{"compound": "zinc-blende InP", "space_group": "F-43m", "system": "interstitial Na, charge +1", "method": "r2SCAN", "isotropic on-site force constant of Na [eV/Å²]": 5.6}
{"compound": "PtAl2", "space_group": "Fm-3m", "system": "Ge diffusion via vacancies, substitutional on the Al site, paired with V_Al", "method": "RPBE on r²SCAN geometries", "remark": "not checked against measurements; activation energies built on it missed their lab check", "migration energy for three-dimensional diffusion [eV]": 1.08, "highest transition-state energy among the impurity hops, referenced to the ground-state impurity–vacancy complex [eV]": 1.08}
{"compound": "a-InGaZnO4 obtained at a quenching rate of 270 K ps⁻¹", "system": "O atom (bonded to 1 In and 2 Zn; 3.03 Å from the defect) at interstitial H (charge -1; as a hydroxyl; nearest metals In at 2.4 Å, In at 2.6 Å, Zn at 2.6 Å, Zn at 2.8 Å and Ga at 2.9 Å)", "method": "LAK on r²SCAN geometries", "remark": "such values missed their lab check; a learned potential made the glass; it may ionize in a larger cell; metals trap two of the electrons, and in HSE06 such forms are almost never as stable as charge +1; includes a lasting rearrangement of the glass", "oxygen-17 quadrupolar coupling C_Q [MHz]": 4.49}
{"compound": "layered hexagonal AlN doped with 8.33 cat% Y, held flat", "system": "film constrained in plane to the (0001) net of the wurtzite phase, equibiaxial strain -1%, alloy modeled by one Al44Y4N48 SQS", "method": "HSE06 on r²SCAN+rVV10 geometries", "remark": "not checked against measurements", "E_VBM − E_VBM(wurtzite film), aligned at the anions [eV]": 1.21, "lowest unoccupied level with respect to that of the wurtzite film, using the anions for alignment [eV]": 0.04}
{"compound": "the first transition state in the aqueous cleavage of the Cd-Te bond of Cd(OH)(H2O)2-TeH (a cluster model of CdTe) by H3PO4", "system": "3 further explicit waters, etchant at 1 mol/L, a path on which the metal first binds the new group; at this point: Cd-O forms", "method": "ωB97M-V/SMD//B3LYP-D4", "WBI of the Cd–Te bond to the leaving group": 0.42, "IAO partial charge of the central Cd [e]": 1.45, "partial charge on the leaving tellurium from intrinsic atomic orbital analysis [e]": -0.68, "Wiberg bond order of the Cd–O bond being formed": 0.04}
{"compound": "aqueous conversion of [WCl(OH)5]²⁻ (octahedral, triplet) to [WOCl(OH)3]²⁻ (trigonal bipyramidal, singlet)", "system": "mass-balanced with liquid-phase water", "method": "LC-ωPBE-D3(BJ)/SMD//B3LYP-D4 with no outer waters", "remark": "not checked against measurements", "ΔG° at 25 °C [kJ mol⁻¹]": 59.9}
{"compound": "reaction Ni(tmeda)Cl* + Al(CH3)3Cl* → Ni(tmeda)(CH3)Cl* + Al(CH3)2Cl* on Al-terminated Ni2Al3(10-11)", "system": "tmeda: tetramethylethylenediamine", "method": "optB88-vdW//rev-vdW-DF2", "remark": "this method puts whole depositions too far uphill; a bond is so stretched that an adsorbate may be little more than its pieces", "surface reaction energy ΔE, each adsorbate in its own cell [eV]": 0.01}
{"compound": "amorphous Ga-Zn-O with Ga:Zn = 1:1", "system": "O atom (bonded to 1 Ga and 3 Zn; 2.84 Å from the defect) at an O vacancy (charge +2; the missing O was bonded to 2 Ga and 1 Zn; nearest metals Zn at 2.0 Å, Ga at 2.2 Å, Ga at 2.9 Å, Zn at 3.3 Å and Ga at 3.5 Å)", "method": "r2SCAN", "remark": "not checked against measurements; a learned potential made the glass; without the cell's charged background, about 0.2 eV higher per unit of positive charge; with the core hole its sign may differ", "O 1s BE shift (initial state only) vs. mean O BE of the defect-free film [eV]": -0.33, "ΔEB(O 1s, initial state) with respect to the same site in the defect-free cell [eV]": 0.12}
{"compound": "(01-12) facet of InF3", "system": "reaction In* + 3 F* + 3 Hdmae(g) → In vacancy + In(dmae)3(g) + 3 HF(g) (dmae = 2-dimethylaminoethoxide) at a top In atom (originally bonded to 6 F), surface unit cell of 1.17 nm²", "method": "r²SCAN+rVV10", "remark": "this method missed its lab check on which materials etch", "ΔE_overall per atom removed [eV]": 4.13}
{"compound": "interstitial N near the a-SiO2/a-InGaZnO4 interface", "system": "1.8 Å into the amorphous InGaZnO4 from interface 2, bonded to 1 Ga + 2 O at charge +3, bonded to 1 In + 1 O + 1 Si + 1 Zn at charge -1, Fermi level at the VBM of amorphous InGaZnO4, against N2 molecules", "method": "r2SCAN", "remark": "one site in one model; not checked against measurements", "E^f (q = +1) [eV]": 2.04, "E^f (q = 0) [eV]": 3.11}
{"compound": "bare a-Al2O3", "system": "one impact of a neutral 15 eV Ar atom, incident normally, aim point 0.1 Å from the uppermost atom, O, path passing top-level O at 0.10 Å and Al 0.5 Å below the top at 1.49 Å, slab at 0 K", "method": "r²SCAN molecular dynamics", "remark": "not checked against measurements; one trajectory, not a mean; a learned potential made the glass", "polar exit angle θf of scattered Ar, measured from the normal [degrees]": 41, "angle between the incoming and outgoing velocity vectors of the reflected argon [degrees]": 139}
{"compound": "Mg on Ga's site with added H near the interface of pseudomorphic Al0.25Ga0.75N on GaN(0001)", "system": "4.0 Å into the Al0.25Ga0.75N from interface 1, the Ga face, (0001), of GaN against Al0.25Ga0.75N", "method": "HISS", "remark": "one site in one model; shallow levels aren't counted", "stable charge state across the GaN band gap [e]": 0.00}
{"compound": "interstitial H in amorphous In2O3 (in cells of 150 atoms)", "method": "DD-PBE0", "remark": "a learned potential made the glass; not checked against measurements; some of its traps are shallow in r2SCAN, and may ionise in a larger cell", "standard deviation among samples of the (+1/-1) adiabatic transition level, each charge's most stable site [eV]": 0.26}
{"compound": "Si/Ti-terminated Ti5Si3(0001) with adsorbed SiClF2", "method": "rev-vdW-DF2", "remark": "the program warned about an electronic state", "shortest Si–Ti bond length between adsorbate and surface [Å]": 2.65, "shortest F–Ti bond length between adsorbate and surface [Å]": 2.29, "shortest Cl–Ti bond length between adsorbate and surface [Å]": 2.61, "longest F–Si bond in the adsorbed species [Å]": 1.68, "r(Si–Cl) within the adsorbate [Å]": 2.17}
{"compound": "amorphous 4:2:3 indium-gallium-zinc oxide", "system": "In atom (bonded to 5 O; 2.51 Å from the defect) at an O vacancy holding two H (charge 0; as two H on metals; the missing O was bonded to 1 In, 1 Ga and 2 Zn; nearest metals Ga at 1.6 Å, Zn at 1.9 Å, In at 2.5 Å, Zn at 2.7 Å and Zn at 3.4 Å)", "method": "r2SCAN", "remark": "such values missed their lab check, which had only other elements; a learned potential made the glass", "nuclear quadrupole interaction constant C_Q(¹¹⁵In) [MHz]": -161, "EFG tensor asymmetry": 0.67}
{"compound": "an O vacancy near the interface of HfO2/SiO2 on Si(001)", "system": "0.9 Å into the amorphous HfO2 from interface 3, the second interface of SiO2 with HfO2, at a site bonded to 2 Hf + 1 Si", "method": "TASK", "remark": "one site in one model; one charge is only metastable; includes a wider rearrangement of the stack; its rebonding leaves an atom further out short of a bond; not converged with the cell's size; a lower structure may be missing; the same calculation in HSE06 missed its lab check", "(+2/+1) charge transition level above the Si VBM [eV]": 1.75}
{"compound": "subsurface interstitial F under the W(100) surface", "system": "1.2 F atoms/nm², most stable site 2.15 to 4.3 Å deep", "method": "rev-vdW-DF2", "z(F) − z(top atoms of clean surface) [Å]": -3.60, "nearest F–W separation [Å]": 2.02, "net Bader charge of F [e]": -0.83}
{"compound": "HfO2", "space_group": "Pca2_1", "system": "Sc substitutional on Hf paired with a Zr substitutional on Hf, charge 0, spin 1/2, about C1 symmetry, nucleus: O with 1 Zr at 2.02 Å, 1 Hf at 2.10 Å and 1 Sc at 2.16 Å, 2.69 Å from the atom with the most spin", "method": "DD-PBE0 on HSE06 geometries", "remark": "the electron may be partly the host's own", "¹⁷O hyperfine coupling (Axx + Ayy + Azz)/3 [MHz]": -4.91, "A_dip(¹⁷O) (A∥ = A_iso + 2A_dip) [MHz]": -6.77, "quadrupolar coupling constant χ of oxygen-17 [MHz]": -0.88, "spin density integrated over the atom's Voronoi cell [electrons]": 0.038}
{"compound": "lone Os ad-atom directly on TiN(100), with no layer in between", "method": "transition-state theory on RPBE with r²SCAN+rVV10's prefactor", "remark": "the same calculation in r2SCAN+rVV10 missed its lab check on barriers; the program warned about an electronic state", "site-to-site jump frequency per path along the easiest direction at 25 °C [s⁻¹]": 0.34, "site-to-site jump frequency per path along the easiest direction at 100 °C [s⁻¹]": 120, "site-to-site jump frequency per path along the easiest direction at 250 °C [s⁻¹]": 97000, "site-to-site jump frequency per path along the easiest direction at 400 °C [s⁻¹]": 4e+06}
{"compound": "boron- and lanthanum-codoped wurtzite AlN, with 12.5% and 12.5% of cation sites occupied, respectively", "system": "cell and ions relaxed to zero stress, single Al36B6La6N48 SQS cell", "method": "HSE06 on r²SCAN+rVV10 geometries", "remark": "this method missed its lab check", "calculated energy gap (counting any defect levels) [eV]": 3.5}
{"compound": "amorphous 5:1:6 indium-gallium-zinc oxide", "system": "random atom, defect-free", "method": "r²SCAN ΔSCF", "remark": "not checked against measurements; a learned potential made the glass", "mean In 3d binding energy of 14 sites minus that of all In atoms in the defect-free film [eV]": -0.06, "In 3d core-level shift (CLS) from the mean In 3d BE of the defect-free film, minimum across 14 sites [eV]": -0.38, "In 3d core-level shift (CLS) from the mean In 3d BE of the defect-free film, maximum across 14 sites [eV]": 0.16, "In 3d binding energy shift scatter (1σ, 14 sites) [eV]": 0.17, "mean In 3d core-level binding-energy shift over the 6 sites bonded to 5 O (relative to the In mean in the defect-free film) [eV]": -0.05, "mean In 3d core-level binding-energy shift over the 8 sites bonded to 6 O (relative to the In mean in the defect-free film) [eV]": -0.08}
{"compound": "HNMe2 adsorbed on Ge(100)-(2×1), with one SH and one H on each dimer, and every SH on the same side of the row", "system": "molecularly adsorbed at 0.78 per nm²", "method": "rev-vdW-DF2//r²SCAN+rVV10", "remark": "not checked against measurements; at best metastable, as a reacted form is lower in r2SCAN+rVV10", "adsorption energy (negative if bound) [eV]": -0.39}
{"compound": "wurtzite GaN", "space_group": "P6_3mc", "system": "Be substitutional on Ga paired with F at an interstitial site, charge -1, spin 1/2, about Cs symmetry, nucleus: N with 4 Ga at 1.92 to 1.97 Å, 2.75 Å from the atom with the most spin, mean of 2 alike", "method": "HSE06", "¹⁴N isotropic hyperfine coupling constant [MHz]": 2.82, "nitrogen-14 anisotropic hyperfine parameter (A∥ − a)/2 [MHz]": 1.20, "CQ(¹⁴N) [MHz]": -0.67, "asymmetry parameter of the electric-field-gradient (EFG) tensor": 0.19, "spin density integrated over the atom's Voronoi cell [electrons]": 0.017, "net s-electron spin within the atom's projector augmented-wave sphere [electrons]": 0.001}
{"compound": "AlHCl2 adsorbed on Al-terminated D023-ZrAl3(110)", "method": "detailed balance with unit sticking on rev-vdW-DF2", "remark": "this method missed its lab check on binding energies", "log10 k_des(200 °C) in s⁻¹": -5.3, "log10 k_des(300 °C) in s⁻¹": -1.4, "log10 k_des(400 °C) in s⁻¹": 1.2}